Calculations on L10 AuCu (space group P4/mmm) (-4.5% biaxial strain in the (100) plane) with LDA yield an electronic DOS in a window of about ±0.2 eV centered on the Fermi energy of 0.264 states/eV per atom and a Fermi velocity averaged over the Fermi surface of 11.64 10⁵ m/s.
With PBEsol, we obtain for Co3NbSi2 (space group P4/mmm) an electronic DOS in a window of about ±0.2 eV centered on the Fermi energy of 0.681 states/eV per atom, a spin polarization P close to the Fermi level of -1.21 % and a largest local magnetic moment (spin contribution) of 0.255 Bohr magnetons.
With HSE06, we obtain for PbAu5Ge (space group P4/mmm) an electronic DOS in a window of about ±0.2 eV centered on the Fermi energy of 0.278 states/eV per atom, an elastic constant C11 of 102.4 GPa, an elastic constant C12 of 83.48 GPa, an elastic constant C13 of 90.10 GPa, an elastic constant C33 of 128.2 GPa and an elastic constant C44 of -0.46 GPa.
Calculations on Cu2Bi (space group P63/mmc) (on the lattice of Cu2In) with MS-PBEl yield an electronic DOS in a window of about ±0.2 eV centered on the Fermi energy of 0.331 states/eV per atom.
With HSEsol, we obtain for FeCo2Ni2 (space group R3m) (+1.5% biaxial strain in the (0001) plane) (remark: doubtful: the cells may be in different spin or electronic states, so their differences needn't come from the stated change) an electronic DOS in a window of about ±0.2 eV centered on the Fermi energy of 0.319 states/eV per atom, a spin polarization P close to the Fermi level of -34.75 % and a largest local magnetic moment (spin contribution) of 3.118 Bohr magnetons.
With PBEsol, we obtain for Ni3LuSi2 (space group P6/mmm) (+0.5% biaxial strain in the (0001) plane) an electronic DOS in a window of about ±0.2 eV centered on the Fermi energy of 0.665 states/eV per atom, an energy difference ΔE with respect to the unstrained lattice of 0.425 meV/atom and a mean in-plane stress σ_∥ (positive = tensile) of 1.518 GPa.
Calculations on Pt7Mo (space group I4/mmm) with PBEsol yield an electronic DOS in a window of about ±0.2 eV centered on the Fermi energy of 1.197 states/eV per atom.
With rev-vdW-DF2, we obtain for CaIrGaSn (space group Cmc21) (at 1 GPa) an electronic DOS in a window of about ±0.2 eV centered on the Fermi energy of 0.474 states/eV per atom.
Calculations on Ag3Pt (space group Pm-3m) (+2.4% shear strain between [001] and [110]) with HSE06 yield an electronic DOS in a window of about ±0.2 eV centered on the Fermi energy of 0.244 states/eV per atom and a Fermi velocity averaged over the Fermi surface of 11.52 10⁵ m/s.
With PBEsol, we obtain for Al2PtTi (space group P4/mmm) an electronic DOS in a window of about ±0.2 eV centered on the Fermi energy of 0.373 states/eV per atom and a Fermi velocity averaged over the Fermi surface of 3.964 10⁵ m/s.
With r2SCAN, we obtain for GaNiMg2O6 (space group R3) (-1% biaxial strain in the (0001) plane) an electronic DOS in a window of about ±0.2 eV centered on the Fermi energy of 0.516 states/eV per atom, a spin polarization P close to the Fermi level of -96.62 %, a largest local magnetic moment (spin contribution) of 0.169 Bohr magnetons, an energy difference ΔE with respect to the unstrained lattice of 2.315 meV/atom and a mean in-plane stress σ_∥ (positive = tensile) of -3.369 GPa.
With r2SCAN, we obtain for VTi3B4 (space group Cm) (-0.75% uniaxial strain along [100]) an electronic DOS in a window of about ±0.2 eV centered on the Fermi energy of 0.456 states/eV per atom, an energy difference ΔE with respect to the unstrained lattice of 0.811 meV/atom and a σ_uniaxial (tensile > 0) of -3.096 GPa.